Simulation summary

compound & system & theory & remark & ¹⁷O NMR quadrupolar coupling parameter C_Q [MHz] \\
\hline
amorphous InGaZnO4 of low density (4.75 g/cm³) & O atom (bonded to 1 Ga and 2 Zn at 1.78 to 2.01 Å), defect-free, quenched sample 6 & HSE06 on r²SCAN geometries & such values missed their lab check; a learned potential made the glass & 5.00 \\